Within DFT (r2SCAN), orthorhombic LuNiGa2 (#63) is found to have an E_f of -0.69 eV atom⁻¹.
Within DFT (r2SCAN), monoclinic NaAuCl4 (#15) is found to have an E_f of -1.02 eV atom⁻¹.